gaseous WH2Cl3⁺, singlet, cation of: trichlorodihydridotungsten
functional: r2SCAN-D4//ωB97X-D3(BJ)
triplet energy relative to the singlet (without ZPE): 0.54 eV

the gas-phase dissociative electron attachment e⁻ + c-C3F6 → C3F5 (SMILES F[C]1C(F)(F)C1(F)F) + F⁻, parent molecule: hexafluorocyclopropane
functional: ωB97M-V//ωB97X-D3(BJ)
remark: not checked against measurements
thermochemical onset at 0 K: 1.68 eV